Compound; Case; Theory; Result
the reactant complex of the gas-phase protolysis NbCl5 + CH3CH2OH → Nb(CH3CH2O)Cl4 + HCl; singlet; ωB97X-D3(BJ); "scissile Nb–Cl bond distance 2.34 angstrom; MBO of the Nb–Cl bond that breaks in the reaction 1.05; scissile H–O bond distance 0.97 angstrom; MBO of the H–O bond that breaks in the reaction 0.93; Nb–O separation for the bond created by the reaction 2.28 angstrom; Mayer bond order (MBO) of the Nb–O bond created during the reaction 0.31"
reaction of NbCl₅ with PH₃ to form Nb(PH₂)Cl₄ and HCl in the gas phase; -; ωB97X-D3(BJ); "length of the reacting Nb–Cl bond in the first reactant 2.30 angstrom; MBO of the reacting Nb–Cl bond in reactant 1 1.13; Hirshfeld charge of Nb in the first reactant 0.74 e; internuclear distance of the reacting H–P bond in the second reactant 1.42 angstrom; Mayer bond index for the H-P bond that reacts in the second reactant 0.98"